* a Si dangling bond (backed by two Si and one O) near the interface of HfO2/SiO2 on Si(001), 0.5 Å into the Si from interface 4, the lower (001) face of Si against SiO2, total charge -1, reaction: Si-H + H in a bond of the channel → bare Si + H2: HSE06 (remark: one path at one site in one model; the bonds that change differ from those named; this method missed its lab check) energy of the initial state relative to the neutral dangling bond alone, H2 in the gas and an electron at the conduction edge of Si -0.78 eV, energy of the transition state relative to the neutral dangling bond alone, H2 in the gas and an electron at the conduction edge of Si 0.75 eV
* Si2N2O on (001) silicon, Si dangling bond (backed by three Si, a centre of the Pb family) near the interface, 0.8 Å into the Si from interface 1, total charge -1, reaction: Si-H + H in a bond of the channel → bare Si + H2: r²SCAN (remark: one path at one site in one model; the bonds that change differ from those named; the same calculation in HSE06 missed its lab check) energy of the initial state relative to the neutral dangling bond alone, H2 in the gas and an electron at the conduction edge of Si 0.24 eV, energy of the transition state relative to the neutral dangling bond alone, H2 in the gas and an electron at the conduction edge of Si 1.27 eV, energy of the final state relative to the neutral dangling bond alone, H2 in the gas and an electron at the conduction edge of Si 1.04 eV
* an N dangling bond (backed by two Si) near the interface of nitrided SiO2 on Si(001), 1.9 Å into the amorphous SiO2 from interface 2, total charge -1, reaction: N-H + H in a bond of the channel → bare N + H2: HSE06 (remark: one path at one site in one model; the bonds that change differ from those named; not checked against measurements) energy of the initial state relative to the neutral dangling bond alone, H2 in the gas and an electron at the conduction edge of Si -1.55 eV, energy of the transition state relative to the neutral dangling bond alone, H2 in the gas and an electron at the conduction edge of Si -0.32 eV, energy of the final state relative to the neutral dangling bond alone, H2 in the gas and an electron at the conduction edge of Si -0.44 eV